Computed values

r2SCAN+rVV10 gives a surface Al atom (bonded to 6 Al, and to C of the adsorbate; 0.7 Å above the adsorbate-free surface's top heavy atom) beside reacted GaMe3 (split into C2H6Ga (on Al) and CH3 (on Al)) on clean Al(111) surface (coverage 0.91 per nm²) (remark: other products may be lower) a smallest bond length d(Al–Al) of 2.85 Å, a longest Al–Al bond length of 2.91 Å and a surface–adsorbate Al–C bond length of 2.00 Å.